Computed values

| compound | symmetry | case | theory | remark | result | measured |
|---|---|---|---|---|---|---|
| cubic Li3Bi | - | (210) slab | DFT (r2SCAN) | perhaps lowered by a distortion | surface energy 0.59 J/m^2 | - |
| Fe19Si12O48 | P-1 | - | r2SCAN+U+rVV10 | - | E_form -2.26 eV per atom | - |
| K2WSe4 | Pnma | - | hybrid DFT (HSE06) | - | theoretical bandgap energy 1.82 eV | - |
| Cu3Ni4ZrO12 | Im-3 | (110) surface | DFT (r2SCAN) | - | surface energy 1.50 J/m^2 | - |
| chalcopyrite ZnSiP2 | - | - | r2SCAN+rVV10 | - | E_form -0.40 eV per atom | formation enthalpy -123.9 kJ/mol, or -0.321 eV/atom |
| Al1 Fe6 Ge1 | P4/mmm | - | DFT (r2SCAN) | - | maximum local magnetic moment 2.70 μB; magnetization 1.80 T; magnitude of the spin polarization at the Fermi level 34 %; ferromagnetic stabilization energy relative to the lowest competing magnetic order 47 meV per magnetic atom | - |
| Hf2TiC3 | P-3m1 | - | r2SCAN+DMFT at 600 K with a fixed double counting, paramagnetic | - | gap in the paramagnetic DMFT spectral function 0.0 eV; m*/m_band (DMFT) 1.02; Sommerfeld coefficient γ per formula unit from DMFT 1.8 mJ/(mol K²); instantaneous local moment (DFT+DMFT) 1.454 μB; DMFT local moment m_loc on long timescales 0.06 μB | - |
| As1 Sc1 Se1 | P4/nmm | - | r2SCAN+rVV10 | - | E_form -1.42 eV per atom | - |